Q: What does AMSET without the carriers' screening of phonons (r²SCAN's bands fitted to HSE06's, with spin-orbit coupling) give for disilicon tritelluride [C2, #5] (temperature: 600, bands: hse06, carriers: electrons, doping: 19)?
A: The mobility of electrons at 600 K by AMSET is 49 cm²/(V s), the mobility of electrons at 600 K by AMSET along the second-best axis is 43 cm²/(V s), the share of polar phonons in the pure crystal's scattering of electrons at 600 K is 91 %, the rate at which polar phonons scatter electrons in the pure crystal at 600 K is 53.1 per ps, the mobility with 10¹⁹ electrons per cm³ at 600 K by AMSET is 33 cm²/(V s) and the conductivity with 10¹⁹ electrons per cm³ at 600 K by AMSET is 53 S/cm.

Task: estimate the AMSET without the carriers' screening of phonons (r²SCAN's bands fitted to HSE06's, with spin-orbit coupling) result for Ta<sub>2</sub>Au<sub>3</sub>Cu<sub>3</sub>Te<sub>8</sub> [R3m, #160] (temperature: 600, bands: hse06, carriers: electrons, doping: 19).
Answer: mobility of electrons at 600 K by AMSET 15 cm²/(V s), mobility of electrons at 600 K by AMSET along the second-best axis 14 cm²/(V s), share of polar phonons in the pure crystal's scattering of electrons at 600 K 78 %, rate at which polar phonons scatter electrons in the pure crystal at 600 K 49.0 per ps, mobility with 10¹⁹ electrons per cm³ at 600 K by AMSET 10 cm²/(V s) and conductivity with 10¹⁹ electrons per cm³ at 600 K by AMSET 16 S/cm

Task: estimate the AMSET without the carriers' screening of phonons (r²SCAN's bands fitted to HSE06's, with spin-orbit coupling) result for zirconium(II) iodide [R-3m, #166] (temperature: 600, bands: hse06, carriers: electrons, doping: 19).
Answer: mobility of electrons at 600 K by AMSET 403 cm²/(V s), mobility of electrons at 600 K by AMSET along the second-best axis 370 cm²/(V s), share of polar phonons in the pure crystal's scattering of electrons at 600 K 17 %, rate at which polar phonons scatter electrons in the pure crystal at 600 K 1.2 per ps, mobility with 10¹⁹ electrons per cm³ at 600 K by AMSET 103 cm²/(V s) and conductivity with 10¹⁹ electrons per cm³ at 600 K by AMSET 165 S/cm

Task: estimate the AMSET without the carriers' screening of phonons (r²SCAN's bands fitted to HSE06's, with spin-orbit coupling) result for As<sub>2</sub>Te<sub>2</sub>Se [P2<sub>1</sub>/c, #14] (temperature: 600, bands: hse06, carriers: electrons, doping: 19).
Answer: mobility of electrons at 600 K by AMSET 52 cm²/(V s), mobility of electrons at 600 K by AMSET along the second-best axis 45 cm²/(V s), share of polar phonons in the pure crystal's scattering of electrons at 600 K 91 %, rate at which polar phonons scatter electrons in the pure crystal at 600 K 64.1 per ps, mobility with 10¹⁹ electrons per cm³ at 600 K by AMSET 45 cm²/(V s) and conductivity with 10¹⁹ electrons per cm³ at 600 K by AMSET 71 S/cm